Crystal & Space group & Case & Functional & Net spin moment of the cell [μB] & Largest spin moment on one atom [μB] \\
\hline
CdZn5S6 & R3, No. 146 & neutral hydrogen interstitial, cell size N_atoms = 24 & r²SCAN+rVV10 & 1 & 0.170 \\
SnS2 & Fd-3m, No. 227 & substitutional magnesium on the tin site, 6.25% Mg doping & r2SCAN meta-GGA & 2 & 0.308 \\